Calculated properties

formula; symmetry; method; VB1–VB2 splitting [eV]
C18H18N2O6; P-1; r2SCAN+rVV10; 0.02
Na2Y(CO3)F3; Pbca; r²SCAN; 0.00
K₂LiVSe₄; Fddd, No. 70; r2SCAN+rVV10; 0.00
potassium chlorostannate; P2₁/c, No. 14; r2SCAN+rVV10; 0.00
TlAg₃TiSe₄; P4̄3m, No. 215; r2SCAN+rVV10; 0.00
C5H13N3O5; P21; r2SCAN+rVV10; 0.00
InGaI2; R-3m; r2SCAN+rVV10; 2.11
NaSn2SbCl8; P2/m; r2SCAN+rVV10; 0.89
galena (PbS); Fm-3m; r2SCAN+rVV10; 1.82
C₁₈H₁₇NO; P1̄, No. 2; r2SCAN+rVV10; 0.00
BaTeF₆; C2/m, No. 12; r²SCAN; 2.86
Sr₂ZnSnS₅; Cmc2₁, No. 36; r²SCAN; 0.05